Task: estimate the r²SCAN result for Zn$_9$Au$_2$La$_3$ [Immm].
Answer: optical absorption per unit volume of a small spherical particle in water between 400 and 700 nm 18 μm²/μm³ and optical absorption per unit volume of a small spherical particle in water between 700 and 1350 nm 4.2 μm²/μm³

Task: estimate the r²SCAN result for PtCaSb [Pnma].
Answer: optical absorption per unit volume of a small spherical particle in water between 400 and 700 nm 15 μm²/μm³ and optical absorption per unit volume of a small spherical particle in water between 700 and 1350 nm 9.5 μm²/μm³

Q: What does r²SCAN give for GaTiCu$_2$ [F-43m]?
A: The optical absorption per unit volume of a small spherical particle in water between 400 and 700 nm is 15 μm²/μm³ and the optical absorption per unit volume of a small spherical particle in water between 700 and 1350 nm is 6.7 μm²/μm³.

Q: What does r²SCAN give for CuLa$_5$ [P4/mmm]?
A: The optical absorption per unit volume of a small spherical particle in water between 400 and 700 nm is 16 μm²/μm³ and the optical absorption per unit volume of a small spherical particle in water between 700 and 1350 nm is 4.1 μm²/μm³.

Task: estimate the r²SCAN+rVV10 result for SnHg$_2$S [P2$_1$/m].
Answer: optical absorption per unit volume of a small spherical particle in water between 400 and 700 nm 12 μm²/μm³ and optical absorption per unit volume of a small spherical particle in water between 700 and 1350 nm 3.9 μm²/μm³

Task: estimate the r²SCAN result for MgScY$_2$O [P4/mmm].
Answer: optical absorption per unit volume of a small spherical particle in water between 400 and 700 nm 21 μm²/μm³ and optical absorption per unit volume of a small spherical particle in water between 700 and 1350 nm 6.3 μm²/μm³

Q: What does r²SCAN give for Pd7Bi2Te2 [C2/m]?
A: The optical absorption per unit volume of a small spherical particle in water between 400 and 700 nm is 17 μm²/μm³ and the optical absorption per unit volume of a small spherical particle in water between 700 and 1350 nm is 5.7 μm²/μm³.

Task: estimate the r²SCAN result for Sn$_2$Ni$_3$Sr [C2/m].
Answer: optical absorption per unit volume of a small spherical particle in water between 400 and 700 nm 27 μm²/μm³ and optical absorption per unit volume of a small spherical particle in water between 700 and 1350 nm 7.0 μm²/μm³

Task: estimate the r²SCAN result for In$_2$Hf$_6$N [Fm-3m].
Answer: optical absorption per unit volume of a small spherical particle in water between 400 and 700 nm 15 μm²/μm³ and optical absorption per unit volume of a small spherical particle in water between 700 and 1350 nm 5.1 μm²/μm³

Q: What does r²SCAN give for Pt$_2$SrBa$_2$ [P4/mbm]?
A: The optical absorption per unit volume of a small spherical particle in water between 400 and 700 nm is 16 μm²/μm³ and the optical absorption per unit volume of a small spherical particle in water between 700 and 1350 nm is 8.5 μm²/μm³.

Q: What does r²SCAN give for Hf4Al2CN [P-3m1]?
A: The optical absorption per unit volume of a small spherical particle in water between 400 and 700 nm is 14 μm²/μm³ and the optical absorption per unit volume of a small spherical particle in water between 700 and 1350 nm is 6.5 μm²/μm³.

Task: estimate the r²SCAN result for ZnRhRuNb [F-43m].
Answer: optical absorption per unit volume of a small spherical particle in water between 400 and 700 nm 6.0 μm²/μm³ and optical absorption per unit volume of a small spherical particle in water between 700 and 1350 nm 2.9 μm²/μm³